First-principles data

We ran r2SCAN+rVV10 on interstitial P in Al4Sb3As (P-43m) (an ordered alloy) and found that its d_min(P–Al), q = +1 is 2.26 Å and its d_min(P–Al), q = -1 is 2.31 Å.